{"formula": "AlMe2Cl adsorbed on amorphous Si3N4 with 4.3 F and 4.3 NH per nm²", "case": "adsorbed as the whole molecule, 0.86 per square nanometre", "xc": "r2SCAN+rVV10", "remark": "one small patch, and a learned potential made the glass; the surface is metastable, as it has a lower form", "minimum Al-N distance between adsorbate Al and surface N [Å]": 2.03, "d_min(H···Cl) for N-H···Cl hydrogen bonds donated by the surface [Å]": 2.20, "largest Al-Cl bond length change upon adsorption [Å]": 0.069, "largest Al-C bond length change upon adsorption [Å]": 0.025}
{"formula": "clean Mo(110)", "case": "surface Mo atom (bonded to H and 10 Mo, and to Si of the adsorbate; 0.1 Å above the adsorbate-free surface's top heavy atom; one of 6 alike) beside intact adsorbed trisilylamine, coverage = 0.89/nm2", "xc": "r2SCAN+rVV10", "remark": "partly dissociated, with a bond stretched by over 18%; at best metastable, as a reacted form is lower", "interatomic distance between bonded Mo and H atoms [Å]": 1.82, "shortest Mo–Mo bond length [Å]": 2.67, "maximum bond distance r_max(Mo–Mo) [Å]": 3.18, "Mo–Si(ads) bond length [Å]": 2.57}
{"formula": "4H-silicon carbide", "case": "silicon–hydrogen complex (Si_C–H_i), 4H polytype, charge 0, spin 1/2, on the hexagonal site of C, about Cs symmetry, nucleus: Si with 4 C at 1.87 to 1.89 Å, 6.48 Å from the atom with the most spin", "xc": "HSE06", "remark": "this charge is never the stable one", "∫(ρ↑ − ρ↓) dV over the atom's Voronoi cell [electrons]": 0.012, "l = 0 projected spin population in the atom's PAW sphere [electrons]": 0.002, "integrated p spin density inside the atomic PAW sphere [electrons]": 0.004, "d contribution to the site's PAW-sphere spin magnetisation [electrons]": 0.002}
{"formula": "Mo/o-Hf0.5Zr0.5O2/Mo stack in short circuit ((001)-oriented Pca2_1 film, (110)-oriented metal)", "case": "8 cation planes thick, ordered alloy, bcc Mo strained to fit the film, abrupt single-domain model, polarization counted from cubic fluorite, with 1/2 O added for each outermost cation at its top interface, at the bottom electrode", "xc": "LDA on r2SCAN+rVV10 geometries", "remark": "the same calculation in r2SCAN+rVV10 missed its lab check; includes any change in the interface's bonding", "ferroelectric modulation of the electron barrier height (polarisation away from minus towards the electrode) [eV]": 0.19}
{"formula": "amorphous SiO2 with 4.1 OH per nm²", "case": "reaction O-H* + Ru(dmbd)(CO)3 → O-Ru(CO)3(dmbd·H)* (Ru(dmbd)(CO)3 = tricarbonyl(2,3-dimethylbutadiene)ruthenium) at a full inhibitor layer of butylphosphonic acid (bound by BuPO3H2 + OH* → PC4H10O3* + H2O; 3.4 per nm²), 1.45 nm² cell", "xc": "r2SCAN+rVV10", "remark": "not checked against measurements; from a constrained structure, not a true saddle; one patch of a glass that a learned potential made; the slab has a lower form", "ΔE_TS (vs. separated reactants) [eV]": 4.60, "E_TS − E_IS, with the adsorbed state as initial state (IS) [eV]": 5.33}
{"formula": "amorphous multicomponent oxide with In, Ga and Zn cations in a mole ratio of 2:1:2", "case": "mean spectrum of 32 random O atoms, without defects, with a broadening of 1 eV, energy calibration based on the measured peak position of ZnO", "xc": "r2SCAN with a full core hole", "remark": "such values missed their lab check; a learned potential made the glass", "O K-edge absorption onset at a cross section of 0.25 Mb [eV]": 531.81, "centre of gravity of the oxygen K-edge X-ray absorption spectrum over 528–548 eV [eV]": 538.48, "E_peak of the O K-edge absorption (single peak) [eV]": 534.4}
{"formula": "amorphous InGaZnO4 (cooled at 270 K/ps)", "case": "O atom (bonded to 1 In, 1 Ga and 2 Zn; 3.36 Å from the defect) at an O vacancy (charge +2; the missing O was bonded to 2 In and 1 Zn; nearest metals Zn at 2.0 Å, In at 2.5 Å, In at 2.6 Å, Zn at 2.8 Å and Zn at 3.0 Å)", "xc": "r2SCAN", "remark": "not checked against measurements; a learned potential made the glass; includes a lasting rearrangement of the glass; without the cell's charged background, about 0.2 eV higher per unit of positive charge; with the core hole its sign may differ", "initial-state O 1s core-level binding energy shift relative to the O average in the defect-free film [eV]": 0.05, "initial-state contribution to the O 1s binding energy shift, referenced to the same atom with no defect present [eV]": 0.12}
{"formula": "gallium zinc oxide (amorphous, 2 Ga per 1 Zn)", "case": "Ga atom (bonded to 4 O; 2.42 Å from the defect) at an O vacancy (charge 0; the missing O was bonded to 3 Ga; nearest metals Ga at 1.6 Å, Ga at 1.7 Å, Ga at 2.4 Å, Ga at 2.8 Å and Zn at 3.1 Å)", "xc": "LAK on r2SCAN geometries", "remark": "such values missed their lab check; a learned potential made the glass; includes a lasting rearrangement of the glass", "gallium-71 quadrupolar coupling C_Q [MHz]": -17.4}
{"formula": "clean α-Al2O3(0001) slab", "case": "surface O atom (bonded to 2 Al, and to W of the adsorbate; 0.3 Å above the adsorbate-free surface's top heavy atom) beside reacted WF6 (split into F4W (on Al and O) and 2 × F (on Al)), coverage = 0.73/nm2", "xc": "r2SCAN+rVV10", "remark": "other products may be lower", "d_min(O–Al) [Å]": 2.00, "longest O–Al bond length [Å]": 2.15, "O–W(ads) bond length [Å]": 1.86}
{"formula": "the aqueous cleavage of the Si-O bond of Si(OSiH3)2F-OSiH3 (a cluster model of SiO2) by H2O2 (keeping its O-O bond)", "case": "3 further explicit waters, etchant at 1 mol/L, associative path", "xc": "ωB97M-V/SMD//B3LYP-D4", "remark": "this method missed its lab check", "ΔE_el(separated reactants → reactant complex) [kJ mol⁻¹]": -31.9, "ΔE_elec of TS1 (Si–O formation, H transfer) vs. separated reactants [kJ mol⁻¹]": -5.4, "electronic energy of INT1 (adduct) relative to the isolated reactants [kJ mol⁻¹]": -8.9, "electronic energy ΔE of the second TS (transfer of H) measured from the separated reactants [kJ mol⁻¹]": 15.0, "INT2 (adduct) electronic energy relative to infinitely separated reactants [kJ mol⁻¹]": 11.5, "E_elec(TS3, Si–O cleavage) − ΣE_elec(isolated reactants) [kJ mol⁻¹]": 12.3}
{"formula": "H-terminated Si(100)-(2×1) (one H per dimer atom)", "case": "S atom (in ClOS; bonded to O and Cl) of reacted SOCl2 (split into ClOS (on Si) and Cl (on Si)), coverage = 0.85/nm2", "xc": "HSE06 ΔSCF on r2SCAN+rVV10 geometries", "remark": "not checked against measurements; other products may be lower; less sure, as electrons probably drifted into a level that the hole pulls down", "S 2p3/2 XPS chemical shift with respect to S bound to O and 2 Cl in gas-phase SOCl2 [eV]": -5.07}
{"formula": "rock-salt magnesium oxide", "case": "lanthanum-for-magnesium substitution, net charge +1 per defect, number density 1 x 10^20/cm^3, scattering by free charge carriers excluded", "xc": "PBEsol (partly with r2SCAN force constants) + T-matrix and Boltzmann transport", "remark": "the same calculation in r2SCAN missed its lab check on dopants that give free carriers; the defect's scattering is probably a little low", "lattice thermal conductivity κ_L at 300 K for a boundary mean free path of 20 nm [W/mK]": 15.1, "lattice thermal conductivity κ_L at 300 K for a boundary mean free path of 100 nm [W/mK]": 21.9, "lattice thermal conductivity κ_L at 300 K for a boundary mean free path of 1000 nm [W/mK]": 27.8}
{"formula": "GaAl7N8", "sg": "Cm, No. 8", "case": "interstitial silicon, ordered alloy", "xc": "r2SCAN", "distance between Si and its nearest neighbor N in the +4 charge state [Å]": 1.72, "distance between Si and its nearest neighbor N in the +2 charge state [Å]": 1.78, "distance between Si and its nearest neighbor N in the 0 charge state [Å]": 1.78, "distance between Si and its nearest neighbor N in the -1 charge state [Å]": 1.70, "distance between Si and its nearest neighbor N in the -2 charge state [Å]": 1.78}
{"formula": "polar orthorhombic (Pca21) ZrO2 with Gd on 12.5% of the cation sites, Ge on 6.25% of the cation sites and compensating vacancies on 3.12% of the O sites", "case": "stress-free, one quasi-random Zr26Gd4Ge2O62 cell, single domain, axis 1 the long one and 3 along the polarization as counted from fluorite", "xc": "r2SCAN+rVV10", "remark": "not checked against measurements; the polar phase is strongly distorted", "C44 [GPa]": 61, "C55 [GPa]": 59, "C66 [GPa]": 80}
{"formula": "amorphous Ga2O3", "case": "H atom (neighbours Ga at 1.59 Å (which has 3 O), Ga at 1.93 Å (4 O); nearest O at 2.26 and 2.42 Å) at an O vacancy holding one H (charge -1; as H on metal; the missing O was bonded to 3 Ga; nearest metals Ga at 1.3 Å, Ga at 1.8 Å, Ga at 2.5 Å, Ga at 3.0 Å and Ga at 3.1 Å)", "xc": "r2SCAN", "remark": "such values missed their lab check, which had only other elements; a learned potential made the glass; metals trap two of the electrons, and in HSE06 such forms are almost never as stable as charge +1", "C_Q (e²qQ/h) of ²H [MHz]": 0.071, "electric-field-gradient (EFG) asymmetry η": 0.28}
{"formula": "Cl on O's site in a stack of amorphous HfO2 between TiN(001) electrodes with 5.2 more O per nm²", "case": "interface #1, 2.3 Å from the electrode's outermost atomic layer, first shell of 1 Hf and 1 Ti, 8.6×10¹³/cm²", "xc": "LAK", "remark": "one site in one model; not checked against measurements", "ΔE_f at the gate-electrode Fermi level, Cl2 and O2 molecules as references [eV]": 1.38}